Simulation summary

Task: estimate the r2SCAN with HSE06 band edges result for N on O's site in zircon-type ScAsO4 (space group I41/amd) (remark: further charges may be stable).
Answer: emission FWHM at 300 K for electron capture in charge state 0 0.66 eV